Calculated properties

According to PET-OMat-S (machine-learned potential), Zr4Pt2CN (P-3m1) has a bulk modulus K of 167 GPa.